crystal; symmetry; system; theory; E_surf [J m⁻²]
Ba5Bi2O2; Cc; (101) surface; r2SCAN; 0.50
Zr3TaCo8; R3m; (11-23) surface; r2SCAN; 2.47